DFT results

Calculations on rhombohedral SrGeO3 (#148) with r²SCAN shifted to the HSE06 gap yield a long-wavelength refractive index of 1.85, an optical permittivity ε_opt of 3.41, a refractive index n (λ = 589 nm) of 1.87, a long-wavelength refractive-index anisotropy of 0.021, a double refraction for 589 nm light of 0.023 and an Abbe number Vd of 50. Calculations on tetragonal LiSrGa intermetallic (#139) with DFT (r2SCAN) yield a R at λ = 450 nm of 54 %, a R at λ = 550 nm of 52 %, a R at λ = 633 nm of 55 % and a R at λ = 650 nm of 56 %.